DFT results

compound  symmetry  case  functional  surface energy γ [J/m²]
antifluorite lithium selenide  #225  (110) surface, terminated by a half layer of Li2Se, with Li2Se beneath  r2SCAN  0.45
chalcopyrite BeSiAs2  -  (001) surface, terminated by a half layer of As, with BeSi beneath  r2SCAN  1.29
CaAlO4B  #37  (130) surface, O-terminated, with O (out of 3 O), CaAl, AlO, O2B, 2 O (out of 3 O), O and CaB beneath  r2SCAN  0.89
GeP3 (germanium triphosphide)  #166  (10-14) surface, terminated by 2 P, with P beneath  r2SCAN  0.35
SrB6 (strontium hexaboride)  #221  (100) surface, terminated by a half layer of Sr, with B beneath  r2SCAN  2.74
AlScMgO4  #160  (11-20) surface, AlScMgO4-terminated, with AlScMgO4 beneath  r2SCAN  1.41
CaCu2O4  Pmna  (001) surface, ending in half a plane of O over Cu  r2SCAN  0.86
NiAs2O6  #162  (10-11) surface, O-terminated, with O and As beneath  r2SCAN+U  1.08
Ba2InIrO6  Fm-3m  (110) surface, ending in 2 O over Ba2InIrO2  r2SCAN  1.22
Sn6SiO8  #216  (110) surface, terminated by 2 Sn, with O beneath  r2SCAN  0.38
Rh2Lu Laves phase  -  (100) surface, terminated by a half layer of Lu, with 2 Rh beneath  r2SCAN  1.97
Pd4Ca4Si3  #15  (001) surface, terminated by a half layer of Si, with CaPd beneath  r2SCAN  1.19
ilmenite-type ZnGeO3  R-3  (10-14) surface, ending in O over 2 O  r2SCAN  1.16
G-phase Al12Mn  -  (100) surface, terminated by 4 Al, with MnAl4 beneath  r2SCAN  1.21
Sr3Zn4Ge4  Immm  (114) surface, ending in Ge over Ge and SrZn  r2SCAN  0.79
Ti3Ni4Sb4  I-42m  (101) surface, ending in half a plane of Sb over Ni  r2SCAN  1.63